DFT results

Compound, Symmetry, Case, Theory, Energy relative to the unstrained cell [meV/atom], "Uniaxial stress, positive in tension [GPa]"
RbSn2P3O12, R-3, -0.8% uniaxial strain along [0001], PET-MAD-S 1.6 (machine-learned potential), 0.343, -1.039